Q: What does DFT-r2SCAN give for a crystalline Cd₃Pd gate on amorphous HfO₂ (remark: a learned potential made the glass; this method failed its lab check)?
A: The effective work function is 4.104 eV.